Computed values

Calculations on Sn2GeSi (P-4m2) (+3.6% biaxial strain in the (001) plane) with r2SCAN yield a strain energy of 20.59 meV/atom and a ⟨σ∥⟩ (tension positive) of 3.216 GPa.
With PET-MAD-S 1.6 (machine-learned potential), we obtain for delafossite AgInO2 (R-3m, rhombohedral) ((0001) biaxial strain, ε = +1.2%) a strain energy of 2.531 meV/atom and a ⟨σ∥⟩ (tension positive) of 2.244 GPa.
With MACE-MPA-0 (machine-learned potential), we obtain for trigonal ScAl2N3 (P3m1, trigonal) (under uniaxial strain of +3% in the [0001] direction, other dimensions fixed) a strain energy of 9.112 meV/atom and a uniaxial tensile stress (negative in compression) of 8.035 GPa.
With SevenNet-l3i5 (machine-learned potential), we obtain for RbYS2 (R-3m) (-0.8% biaxial strain in the (0001) plane) a strain energy of 0.962 meV/atom and a ⟨σ∥⟩ (tension positive) of -0.699 GPa.
With LAK, we obtain for cubic Mg2Si (+3% uniaxial strain parallel to [001]) a strain energy of 7.297 meV/atom and a uniaxial tensile stress (negative in compression) of 3.698 GPa.
Calculations on rock-salt CaSe (Fm-3m) (+1.2% biaxial strain in the (001) plane) with SevenNet-0 (machine-learned potential) yield a strain energy of 2.184 meV/atom and a ⟨σ∥⟩ (tension positive) of 1.069 GPa.
With PET-OMat-S (machine-learned potential), we obtain for cubic NbC ((111)-plane biaxial strain: +1.6%, cell clamped out of plane) a strain energy of 10.90 meV/atom and a ⟨σ∥⟩ (tension positive) of 9.420 GPa.
With PET-OMat-S (machine-learned potential), we obtain for AlBP2 (R3m) (+1% uniaxial strain along [11-20]) a strain energy of 0.714 meV/atom and a uniaxial tensile stress (negative in compression) of 1.482 GPa.
With RPBE, we obtain for cubic ZnO (F-43m, cubic) ((111)-plane biaxial strain: +4.5%, cell clamped out of plane) a strain energy of 39.94 meV/atom and a ⟨σ∥⟩ (tension positive) of 10.28 GPa.
With GFN1-xTB (tight binding), we obtain for AlAs (+0.5% uniaxial strain parallel to [001]) a strain energy of 0.070 meV/atom and a uniaxial tensile stress (negative in compression) of 0.233 GPa.
With LDA, we obtain for orthorhombic NaNO2 (Imm2, orthorhombic) ((010) biaxial strain, ε = -1%) a strain energy of 0.514 meV/atom and a ⟨σ∥⟩ (tension positive) of -0.709 GPa.
With rigid-ion Morse (force field), we obtain for cubic Mg3ZnO4 (Pm-3m, cubic) ((001)-plane biaxial strain: -3%, cell clamped out of plane) a strain energy of 24.74 meV/atom and a ⟨σ∥⟩ (tension positive) of -15.47 GPa.
Calculations on fluorite-type BaF2 ((111) biaxial strain, ε = -3%) with WC yield a strain energy of 11.72 meV/atom and a ⟨σ∥⟩ (tension positive) of -3.285 GPa.
With PBEsol, we obtain for hcp Ag (P6_3/mmc, hexagonal) ((0001) biaxial strain, ε = +0.5%) (remark: doubtful) a strain energy of 0.402 meV/atom.
With PET-OMAD-S+D3(BJ) (machine-learned potential), we obtain for zinc-blende BeSe (+0.75% uniaxial strain parallel to [111]) a strain energy of 0.422 meV/atom and a uniaxial tensile stress (negative in compression) of 1.147 GPa.
Calculations on cubic SrF2 (Fm-3m) (-1.6% biaxial strain in the (001) plane) with PBEsol yield a strain energy of 4.122 meV/atom and a ⟨σ∥⟩ (tension positive) of -2.272 GPa.
With non-SCC DFTB (tight binding), we obtain for beta-cristobalite SiO2 (I-42d, tetragonal) (under uniaxial strain of +2% in the [001] direction, other dimensions fixed) a strain energy of 1.886 meV/atom and a uniaxial tensile stress (negative in compression) of 2.168 GPa.
Calculations on trigonal TiSiC2 (P3m1, trigonal) (under uniaxial strain of +2% in the [1-100] direction, other dimensions fixed) with r2SCAN yield a strain energy of 4.904 meV/atom and a uniaxial tensile stress (negative in compression) of 6.821 GPa.
With MEAM (force field), we obtain for AlN (+1% uniaxial strain parallel to [11-20]) a strain energy of 0.557 meV/atom and a uniaxial tensile stress (negative in compression) of 1.503 GPa.
With RPBE, we obtain for zinc-blende AlP (F-43m) (-1% biaxial strain in the (001) plane) a strain energy of 1.756 meV/atom and a ⟨σ∥⟩ (tension positive) of -1.294 GPa.
Calculations on rock-salt BaTe (Fm-3m, cubic) ((110) biaxial strain, ε = -1%) with PET-OMat-S+D3(BJ) (machine-learned potential) yield a strain energy of 1.595 meV/atom and a ⟨σ∥⟩ (tension positive) of -0.602 GPa.
Calculations on cubic BAs (F-43m, cubic) (+2.4% uniaxial strain parallel to [001]) with LDA yield a strain energy of 6.072 meV/atom and a uniaxial tensile stress (negative in compression) of 6.151 GPa.
With LDA, we obtain for rhombohedral Al4C3 (R-3m) (+0.75% uniaxial strain along [0001]) a strain energy of 0.696 meV/atom and a uniaxial tensile stress (negative in compression) of 2.746 GPa.
With optB88-vdW, we obtain for rock-salt SrSe (Fm-3m, cubic) ((001) biaxial strain, ε = -1.2%) a strain energy of 3.487 meV/atom and a ⟨σ∥⟩ (tension positive) of -1.506 GPa.
Calculations on Ge ((001) biaxial strain, ε = -1.5%) with Tersoff (force field) yield a strain energy of 5.041 meV/atom and a ⟨σ∥⟩ (tension positive) of -2.422 GPa.
With rSCAN, we obtain for antifluorite Na2Se (under uniaxial strain of +3% in the [001] direction, other dimensions fixed) a strain energy of 3.046 meV/atom and a uniaxial tensile stress (negative in compression) of 1.494 GPa.
With PET-OMat-S (machine-learned potential), we obtain for tetragonal Al2AsSb (P-4m2, tetragonal) (+1.2% uniaxial strain parallel to [001]) a strain energy of 0.678 meV/atom and a uniaxial tensile stress (negative in compression) of 0.707 GPa.
With GFN1-xTB (tight binding), we obtain for trigonal GaAl2P2As (P3m1, trigonal) ((0001) biaxial strain, ε = +1%) a strain energy of 1.767 meV/atom and a ⟨σ∥⟩ (tension positive) of 1.294 GPa.
Calculations on β-SiC (-1% uniaxial strain parallel to [110]) with PET-MAD-S 1.6 (machine-learned potential) yield a strain energy of 1.442 meV/atom and a uniaxial tensile stress (negative in compression) of -4.405 GPa.
Calculations on cubic BN (F-43m, cubic) (+2.4% uniaxial strain parallel to [001]) with r2SCAN yield a strain energy of 7.755 meV/atom and a uniaxial tensile stress (negative in compression) of 18.19 GPa.
Calculations on rhombohedral GaBAsSb (R3m, rhombohedral) ((0001) biaxial strain, ε = +0.8%) with MACE-MPA-0 (machine-learned potential) yield a strain energy of 1.235 meV/atom and a ⟨σ∥⟩ (tension positive) of 1.163 GPa.
Calculations on rhombohedral Zn2STe (R3m, rhombohedral) (-0.5% uniaxial strain parallel to [0001]) with Stillinger-Weber (force field) yield a strain energy of 0.184 meV/atom and a uniaxial tensile stress (negative in compression) of -0.489 GPa.